Computed values

Calculations on LuMgAuS3 (space group R3m) with HSEsol yield an electronic contribution to the dielectric constant of 4.84, a lowest zone-centre optical mode frequency of 32 cm⁻¹ and an ω_max(Γ) with LO–TO splitting of 414 cm⁻¹.
Calculations on NaBi3S5 (space group P-1) with r²SCAN yield an electronic contribution to the dielectric constant of 9.88.
With PBEsol+U, on the structure from r²SCAN+U, we obtain for Be19CrO20 (space group P42/mmc) an electronic contribution to the dielectric constant of 3.42.
With r²SCANh, we obtain for Bi8Zr3Ti5O28 (space group P1) an electronic contribution to the dielectric constant of 5.41, a lowest zone-centre optical mode frequency of 32 cm⁻¹ and an ω_max(Γ) with LO–TO splitting of 810 cm⁻¹.
With r²SCANh, we obtain for K2W2O7 (space group P21/c) an electronic contribution to the dielectric constant of 3.63, a lowest zone-centre optical mode frequency of 26 cm⁻¹ and an ω_max(Γ) with LO–TO splitting of 947 cm⁻¹.
Calculations on Ba8Sr2Mg2Al2OsTa2W3O30 (space group Immm) with r²SCAN+U yield an electronic contribution to the dielectric constant of 6.62, a largest principal Born effective charge of W of 18.12 e and a largest principal refractive index of 3.10.
With HSE, we obtain for Na2Mo2O7 (space group C2/m) an electronic contribution to the dielectric constant of 2.68, a lowest zone-centre optical mode frequency of 73 cm⁻¹ and an ω_max(Γ) with LO–TO splitting of 1013 cm⁻¹.
With r²SCAN, we obtain for P-phase NaNbO3 an electronic contribution to the dielectric constant of 4.93, a lowest zone-centre optical mode frequency of 15 cm⁻¹, an ω_max(Γ) with LO–TO splitting of 915 cm⁻¹ and an average frequency of the IR-active modes of 15 cm⁻¹.